Simulation summary

Calculations on Cu2AuNbSe4 [P-42m, tetragonal] with r2SCAN meta-GGA yield a volume of 24.2 Å³/atom.